Calculated properties

K4SeSO6 in P3m1, no. 156 by OFR2 => energy of formation -1.62 eV/atom